First-principles data

At the HSE06 level, Zn2AsI [I-42d, tetragonal] shows a calculated smallest direct band-gap energy Eg,dir of 2.14 eV, a crystal density of 4.93 g cm⁻³ and a decomposition energy ΔEd (compound minus competing phases) of -3 meV per atom.

At the r2SCAN level, LaSc2N3 [C2/m, monoclinic] shows a calculated smallest direct band-gap energy Eg,dir of 0.40 eV.